First-principles data

According to HSE06, a Si dangling bond (backed by three Si, a model of the Pb1 centre) with added O near the interface of interface between Si4O5N2 and Si(001) (depth in Si = 1.1 Å, relative to interface 2) (remark: one site in one model; shallow levels aren't counted; a lower structure may be missing; the passivant also bonds to other atoms; a nearby site is lower; a lower state of another sort isn't counted; includes a wider rearrangement of the stack) has a charge state of lowest formation energy with E_F at the silicon valence band edge of 1 e and an equilibrium defect charge for the Fermi level at E_C of Si of -1 e.

At the HSE06 level, a Si dangling bond back-bonded to two Si atoms and one O atom near the interface of a Si(001)/SiO2/La-doped HfO2 stack (distance from interface 4 0.4 Å, within Si, underside (001) face adjoining SiO2) (remark: one site in one model; shallow levels aren't counted) shows a charge state of lowest formation energy with E_F at the silicon valence band edge of 1 e and an equilibrium defect charge for the Fermi level at E_C of Si of 0.00 e.